Simulation summary

amorphous InGaZnO4 with a low mass density of 5.53 g cm⁻³, Ga atom (bonded to 4 O; 2.93 Å from the defect) at interstitial H (charge +1; as a hydroxyl; nearest metals Ga at 2.3 Å, Zn at 2.6 Å, Zn at 2.7 Å, Ga at 2.9 Å and In at 3.1 Å) / HSE06 on r2SCAN geometries (remark: such values missed their lab check; a learned potential made the glass; the sign means little, as η is near 1) / quadrupole coupling C_Q of ⁷¹Ga -11.1 MHz
3-atom Ta cluster supported on α-cristobalite SiO2(101) with a single-silanol density of 4.9 nm⁻², most stable isomer lying flat on the surface / r2SCAN+rVV10 (remark: may include a change of the surface itself) / shortest Ta-Ta distance within the cluster 2.39 Å / shortest distance to a surface O atom 2.14 Å / net Bader charge on the cluster 1.14 e / net Hirshfeld spin moment on the cluster 2.8 μB / adhesion energy against the free cluster frozen in this shape (positive if bound) 3.15 eV
monoclinic HfO2, interstitial hydrogen atom, charge +1, C1 symmetry, atom: the defect's H, with 1 O and 1 Hf as neighbours / DFT-r2SCAN / single-atom (Einstein) wavenumber (stiffest axis, with all other atoms held) 3387 cm-1 / single-atom (Einstein) wavenumber (middle axis, with all other atoms held) 923 cm-1 / single-atom (Einstein) wavenumber (softest axis, with all other atoms held) 751 cm-1